First-principles data

* 3C-SiC, Ta at an interstitial site, +3 charge state, excluding phonon scattering by free carriers: r2SCAN + T-matrix and Boltzmann transport (remark: this method missed its lab check on dopants that give free carriers; the defect's scattering is probably a little low; may not be converged in the phonon mesh; rough, as it's largely extrapolated to long waves) 300 K lattice thermal conductivity at a defect density of 1E21 cm-3 31.1 W m-1 K-1
* interstitial H in amorphous In-Ga-Zn oxide (In:Ga:Zn = 3:1:1), charge -1, as a hydroxyl whose O is bonded to In at 2.21 Å, In at 2.30 Å, In at 2.32 Å, with the next O 2.0 Å from H: DFT-r2SCAN (remark: a learned potential made the glass; this method's wavenumbers just missed their lab check) O-H stretching vibration wavenumber without anharmonic correction 3497 cm^-1, O–H bond length 0.978 Å, QTAIM charge of H 0.61 e
* β-Ga2O3 (C2/m) with Ta on 1.67% of the Ga sites (6.3×10²⁰ cm⁻³), periodic array of neutral dopants, site beside 6 O, at the undoped r2SCAN lattice: DFT-r2SCAN (remark: not checked against measurements) SOC correction to EF − EC in a rigid-band model of the pristine host at equal electron density 0.000 eV
* the gas-phase dissociation WCp(CO)2 → W(CO)2 + Cp: r2SCAN-D4//ωB97X-D3(BJ) (remark: not checked against measurements; a ground state's spin is unsure) 0 K bond dissociation energy 4.63 eV
* the gas-phase reaction HfCp(NMe2)3 + HF → HfCpF(NMe2)2 + HNMe2: transition-state theory on PBE0-D3(BJ) (remark: not checked against measurements; the reactants first form a complex; the barrier from the reactants' complex may be much higher; at the collision or kT/h limit) log10 of the reaction frequency per molecule (s⁻¹) in 100 Pa of co-reactant at 200 °C 6.9
* O-O bond scission in adsorbed O2 to give 2 O* on Rh(211) precovered by 16.9 O nm⁻², 1.07 nm² surface supercell: harmonic transition-state theory on RPBE//rev-vdW-DF2 (remark: the surface itself rearranges; an adsorbed state may be short-lived; the layer has a lower arrangement that the search missed; may include a further rebuilding of the surface; the layer is metastable; the products may have a lower form, or attract) log10 kb (s⁻¹ per site, unit coverages) at 300 °C 4.6
* cyclo[CH2CH2CHCHCH](ads) on Pt(111): optB88-vdW//rev-vdW-DF2 (remark: the same calculation in rev-vdW-DF2 missed its lab check) formation energy referenced to gas-phase CH4 and H2 3.44 eV
* AlN(10-10) with all Al on-top sites singly occupied by NH2 and all N on-top sites by H, band of the bend of NH bonded to Al and Si (mixed with the Al-N stretch of NH bonded to Al and Si; symmetric Si-C stretch of CH3 bonded to Si; the lower in wavenumber of 2 such; one mode per cell) at the reacting site after the step N-H* + SiMe3(NMe2) → N-SiMe3* + HNMe2, 0.9 nm² supercell: r2SCAN+rVV10 (remark: the product may have lower forms; less sure, as it couples to atoms that were held) harmonic wavenumber 555 cm^-1
* reaction Mo(CH2CHCH2)Cp(CO)2* → Mo(cyclo[CCHCHCHCH])(CH2CHCH2)(CO)2* + H* on Mo(110) precovered with 1.1 (Cp) per nm², 1.75 nm² surface supercell: harmonic transition-state theory on RPBE//rev-vdW-DF2 (remark: may be too fast, as any rise to the separated fragments isn't counted) log10 of the reactive sticking probability at 300 °C, assuming no blocking by the layer 0.0
* gaseous SiH2Cl2, name: dichlorosilane (DCS): B2GP-PLYP-D3(BJ)//ωB97X-D3(BJ) (remark: not checked against measurements) vertical detachment energy of the anion 2.50 eV
* a shorted capacitor of polar (Pca21) Hf0.5Zr0.5O2 (001) between W-ended WN(0001) electrodes, 8 cation planes thick, ordered alloy, NiAs-type WN strained to fit the film, abrupt single-domain model, polarization counted from cubic fluorite, planes counted from the interface that the polarization points away from: r2SCAN+rVV10 (remark: not checked against measurements; the electrode is strained by up to 7.2%) LDOS at EF (cation plane 7) 0.0069 per eV per cation, LDOS at EF (cation plane 8) 0.16 per eV per cation
* Ba-doped Pbcn HfO2 (3.12 cat.% Ba) with compensating O vacancies on 1.56% of O sites, on a (001) polar-phase template at -3% epitaxial strain, in its own energetically favored orientation, one Hf31BaO63 quasirandom configuration: HSE06 on r2SCAN+rVV10 geometries (remark: not checked against measurements) calculated E_gap (counting any defect levels) 5.6 eV
* pair of neutral Co and Br atoms in vacuum, lowest unrestricted SCF solution located: scalar-relativistic r2SCAN net unpaired electron count at an internuclear distance of 1.2 Å 2, net unpaired electron count at an internuclear distance of 1.3 Å 2, net unpaired electron count at an internuclear distance of 1.4 Å 2, net unpaired electron count at an internuclear distance of 1.5 Å 2, net unpaired electron count at an internuclear distance of 1.6 Å 2, net unpaired electron count at an internuclear distance of 1.8 Å 2
* monocation [Ce(H3SiO4)(OH)(H2O)6]⁺ in water solution, square antiprismatic, doublet, ligand bound by 1 O, protonated at O ×3; ligand, in any protonation state: silicate: ωB97M-V/SMD//B3LYP-D4 with no outer waters net atomic charge of cerium from intrinsic atomic orbitals 1.41 e, net charge on the H3SiO4 ligand from IAO population analysis -0.68 e, ⟨q_IAO⟩ of the H₂O ligands 0.13 e, IAO charge on the hydroxide ligand -0.49 e, most positive IAO partial charge among the hydrogen atoms 0.426 e, atomic spin population of cerium 1.01
* bare (100) face of TiN, N atom (bonded to 2 C and Hf, and to Ti of the surface; N-C 1.46 to 1.47 Å, N-Hf 2.29 Å, N-surface Ti 2.28 Å; one of 2 alike) of intact adsorbed HfCp(NMe2)3, 0.86 nm⁻² coverage: r2SCAN ΔSCF on r2SCAN+rVV10 geometries (remark: not checked against measurements; the hole is probably overscreened in this small cell) N 1s XPS chemical shift vs. gas-phase Hf(C5H5)[N(CH3)2]3 (N bonded to 2 C and Hf) after adding the surface's pre-adsorption work function -1.06 eV, final-state (screening) part of the N 1s shift (relative to N bonded to 2 C and Hf in gaseous HfCp(NMe2)3, after adding the adsorbate-free surface's work function) -1.90 eV
* gaseous RuBr2, name: ruthenium dibromide: binary-encounter-Bethe (BEB) theory on Hartree-Fock orbitals with an ωB97M-V threshold (remark: not checked against measurements; Hartree-Fock's electronic state may differ from DFT's) electron-impact ionisation rate coefficient for Maxwellian electrons at kT = 2 eV 3.9e-16 m³/s, electron-impact ionisation rate coefficient for Maxwellian electrons at kT = 3 eV 3.3e-15 m³/s, electron-impact ionisation rate coefficient for Maxwellian electrons at kT = 5 eV 2.1e-14 m³/s, electron-impact ionisation rate coefficient for Maxwellian electrons at kT = 10 eV 9.9e-14 m³/s